DFT results

When a neutral Te monovacancy (next to 1 Mg and 3 Zn) in ordered Mg0.5Zn0.5Te (space group #62) (32-atom simulation cell, with respect to the elemental phases) is calculated with r2SCAN+D3(BJ) (remark: doubtful: it includes the strain energy of another functional's geometry), the formation energy E_f is 3.13 eV. We ran HSE on Si substituting for Al (13-fold site) in Ti6Pt7Al16 (space group Fm-3m) (1 in 16) and found that its substitutional energy is 1.25 eV. When the (010) surface of CuMoO4-III (space group P-1) (14.5 Å film) is calculated with GGA-PBEsol (remark: not the ground state), the work function φ is 6.49 eV. When the YScIrZn (110) surface (space group #216) (d_slab = 9.5 Å) is calculated with vdW-DF3-opt1 (remark: doubtful: it includes the strain energy of another functional's geometry), the specific surface energy is 1.33 J/m^2. We ran HSE03 on the Ag2AlBSe4 (100) surface (space group #82) (d_slab = 8.6 Å) and found that its computed band gap is 1.59 eV. We ran HSE on the (001) surface of ZrSnO4 (space group C2/c) (3.8 Å film) and found that its average nearest-neighbor distance ⟨dNN⟩ is 2.039 Å, its slab thickness between the outermost nuclei is 2.064 Å and its minimum interatomic distance is 2.004 Å. When the GdCuGa3 (100) surface (space group #107) (d_slab = 4.1 Å) is calculated with HSE, the total magnetic moment per atom is 1.43 μ_B/atom. We ran WC on SrAgZn (space group #189) and found that its density of states within about 0.4 eV of the Fermi energy is 0.613 states/eV per atom. We ran BLYP on Ru4IrCo9 (space group #156) (remark: doubtful: it includes the strain energy of another functional's geometry) and found that its formation enthalpy is 0.17 eV atom⁻¹. When Cd substituting for In in InGaSe3 (space group P21/m) (1 in 8) is calculated with rVV10, the substitutional energy is 0.59 eV. We ran rMS-RPBEl on the (11-20) surface of Y3Sc2 (space group R-3m) (5.1 Å film) (remark: doubtful: it includes the strain energy of another functional's geometry) and found that its specific surface energy is 1.10 J/m^2. When K3ScH2F4 (space group #12) is calculated with r²SCAN (remark: doubtful: the cell and its end members may not have kept one structure), the E_mix (ref. K3ScF6 and K3ScH6, both C2/m) is -5.133 meV per atom. We ran r2SCAN+SOC on the (101) surface of Mg4HfAg5 (space group P4/mmm) (12.5 Å film) and found that its density of states within about 0.2 eV of the Fermi energy is 0.468 states/eV per atom. We ran HISS+SOC on the BaSn2O3 (110) surface (space group #15) (d_slab = 15.0 Å) and found that its computed minimum direct band gap is 2.232 eV. We ran LDA on YSc2N3 (space group P21/m) (remark: doubtful: it includes the strain energy of another functional's geometry) and found that its formation enthalpy is -2.19 eV atom⁻¹. When the AgZn2Ga (11-20) surface (space group #160) (d_slab = 4.4 Å) is calculated with GGA-PBEsol, the average nearest-neighbor distance ⟨dNN⟩ is 2.588 Å, the slab thickness between the outermost nuclei is 2.983 Å and the minimum interatomic distance is 2.575 Å.